First-principles data

NbAg2 (P6/mmm) | r2SCAN-L | density of states within about 0.4 eV of the Fermi level: 0.431 states/eV per atom
orthorhombic Cu<sub>2</sub>SiS<sub>3</sub> (#36), +2% [100] uniaxial strain | B3LYP | calculated band gap: 2.7 eV; vs observed: unstrained Cu2SiS3 (phase not stated): band gap = 2.56 eV